Simulation summary

According to HSE06, Tl2Mn3F8 (#12) has a size of the largest magnetic moment inside any manganese atomic sphere of 4.26 μB.

At the r2SCAN level, SrRuAgP (P4/nmm) shows a CIELAB lightness of 72, an a* of 6, a colour coordinate b* of 6 and a C* value in CIELAB color space of 9.

According to r2SCAN, Fr2AmB2O7 (#15) has an atomic volume of 18 Å^3/atom.

At the r2SCAN level, GdNiIn (#189) shows a spontaneous magnetization of 1.42 T and a spin polarization of the density of states at the Fermi level of -4 %.